Calculated properties

When K2SBr6 (#225) is calculated with PET-MAD-S 1.6+D3(BJ) (machine-learned potential), the incompressibility is 18 GPa.
When Ca2CrTaO6 (C2/m) is calculated with PBEsol+SOC (remark: not the ground state), the largest atomic spin magnetic moment is 2.679 μ_B and the largest magnitude of the atomic orbital moment μ_L is 0.048 μ_B.